Y2AgAu (space group Fm-3m) was studied in r2SCAN, where its formation enthalpy equals -0.63 eV atom⁻¹. Within r2SCAN+rVV10, CsZnSb (space group P-6m2) is found to have a formation enthalpy of -0.51 eV atom⁻¹. Within r2SCAN, hexagonal Ti5Sn (space group P-62m) is found to have a formation enthalpy of -0.15 eV atom⁻¹. orthorhombic SrLa3MgAlO8 (space group Amm2) was studied in r2SCAN, where its volume per atom equals 13.2 Å³ per atom.